Simulation summary

1. Mg5Zr3 (I4/mmm), -1.5% biaxial strain in the (001) plane: DFT (LDA) density of states within about 0.2 eV of the Fermi energy 0.998 states/eV per atom
2. Sc4S (Cmce): DFT-PBEsol density of states within about 0.2 eV of the Fermi energy 1.402 states/eV per atom
3. Mn4FePtNi4 (P4/m): DFT-PBEsol density of states within about 0.2 eV of the Fermi energy 0.795 states/eV per atom, spin polarization near the Fermi level -49.06 %, largest atomic spin magnetic moment 3.457 μ_B, element-resolved orbital moment for the most magnetic element 0.014 μ_B, VRH shear modulus G 61.81 GPa, E_VRH 165.8 GPa
4. TaMoB (Cmcm): DFT-r2SCAN density of states within about 0.2 eV of the Fermi energy 0.331 states/eV per atom